First-principles data

Mg2Sc2Li [I4/mmm, tetragonal], on the lattice of Mg2Sc2Cu
functional: PET-OMat-S (machine-learned potential)
elastic constant C44: 45.86 GPa
Poisson's ratio (Hill): 0.352
isotropic aggregate VP: 5.466 km s⁻¹
aggregate shear-wave velocity VS: 2.610 km s⁻¹
Debye temperature from elastic constants: 317.2 K

NbRuCu [I4mm, tetragonal]
functional: MACE-MPA-0 (machine-learned potential)
remark: without LO-TO splitting
top zone-centre optical mode: 198 cm^-1